Simulation summary

Crystal & Symmetry & Case & experiment & Theory & Remark & Result \\
\hline
SnSi3C4 & Amm2 & +0.8% uniaxial strain along [100] & - & GFN1-xTB (tight binding) & - & m_h* (harmonic average over directions) 0.840 m_0; elastic strain energy 0.798 meV atom⁻¹; stress along the uniaxial loading direction (positive for tension) 2.736 GPa \\
cubic perovskite PbTiO3 & - & - & - & GLLB-SC & - & m_h* (harmonic average over directions) 0.515 m_0 \\
Cs6OCl4 & R-3c & - & - & r²SCAN & doubtful & m_h* (harmonic average over directions) 5.925 m_0 \\
K2PtBr6 & Fm-3m & at 2 GPa & - & SCAN & doubtful & m_h* (harmonic average over directions) 0.816 m_0 \\
cubic WO3 & - & -3% uniaxial strain along [110] & - & PBE & doubtful & m_h* (harmonic average over directions) 1.722 m_0 \\
Ga2AlN3 & Cm & - & - & PBE & - & m_h* (harmonic average over directions) 0.669 m_0 \\
AuLi2AsS4 & P-42m & - & - & LDA & doubtful: the gap is so narrow that the bands may be inverted & m_h* (harmonic average over directions) 0.607 m_0 \\
β-Si3N4 & - & +2% biaxial strain in the (10-10) plane & - & PBEsol & - & m_h* (harmonic average over directions) 0.996 m_0; average in-plane stress (σ_xx + σ_yy)/2 (tensile > 0) 8.945 GPa \\
SrSnHfZrO6 & R3m & -0.5% biaxial strain in the (0001) plane & - & PBE & doubtful & m_h* (harmonic average over directions) 1.253 m_0 \\
SiGeO4 & P2_1/c & +2.25% biaxial strain in the (001) plane, other dimensions held & - & PBEsol & - & m_h* (harmonic average over directions) 1.315 m_0 \\
Ge3Si11 & Imm2 & +3% uniaxial strain along [100], other dimensions held & - & PBE & doubtful: the gap is so narrow that the bands may be inverted & m_h* (harmonic average over directions) 0.190 m_0 \\
Ga2AlP3 & P3m1 & - & - & r²SCAN & - & m_h* (harmonic average over directions) 0.260 m_0 \\
ScF3 & Pm-3m & - & - & PBEsol & doubtful & m_h* (harmonic average over directions) 3.358 m_0 \\
Zn3S2Se & P3m1 & +4.5% biaxial strain in the (0001) plane, other dimensions held & - & r²SCAN & - & m_h* (harmonic average over directions) 0.432 m_0; elastic strain energy 40.39 meV atom⁻¹; average in-plane stress (σ_xx + σ_yy)/2 (tensile > 0) 6.477 GPa \\
SrHfO3 & Imma & -1.5% biaxial strain in the (001) plane & - & WC & doubtful & m_h* (harmonic average over directions) 1.978 m_0 \\
NaAg4I5 & C2/m & - & - & PBE & - & m_h* (harmonic average over directions) 0.538 m_0 \\
MgZrO3 & I4/mcm & - & - & PBEsol & doubtful & m_h* (harmonic average over directions) 0.819 m_0 \\
Li8PbO6 & R-3 & -0.8% uniaxial strain along [0001] & - & PBEsol & doubtful & m_h* (harmonic average over directions) 1.532 m_0 \\
zinc-blende GaAs & - & -1% biaxial strain in the (110) plane & unstrained GaAs (F-43m): hole mass 0.5 m_e (298 K) & PW91 & - & m_h* (harmonic average over directions) 0.086 m_0 \\
BaSrZrPbO6 & Pmmm & on the lattice of BaSrZrTiO6 & - & PBEsol & doubtful & m_h* (harmonic average over directions) 0.709 m_0 \\
Ga3AlN4 & Amm2 & -1% uniaxial strain along [010] & - & PBE & - & m_h* (harmonic average over directions) 0.469 m_0 \\
CuBiO2 & P3m1 & - & - & mBJ & doubtful & m_h* (harmonic average over directions) 3.490 m_0 \\
KLi2BN2 & I4/mmm & - & - & LDA & - & m_h* (harmonic average over directions) 1.208 m_0; shear modulus (VRH average) 31.91 GPa; E_Hill 82.58 GPa; elastic stiffness coefficient c11 112.4 GPa; elastic stiffness coefficient c12 51.68 GPa \\
Zn3InScO6 & R3m & on the lattice of Zn3InAlO6 & - & LDA & - & m_h* (harmonic average over directions) 1.298 m_0 \\